DFT results

cassiterite (SnO2), substitutional scandium on the tin site, charge +1, spin 1, about C2v symmetry, nucleus: Sn with 6 O at 2.00 to 2.18 Å, 2.18 Å from the atom with the most spin, mean of 2 alike
functional: PBEsol on HSE06 geometries
remark: not a gapped ground state in this method; the isotropic part lacks core polarization
a_iso(¹¹⁹Sn): 78.9 MHz
anisotropic ¹¹⁹Sn hyperfine coupling constant b (A∥ = a + 2b): 1.68 MHz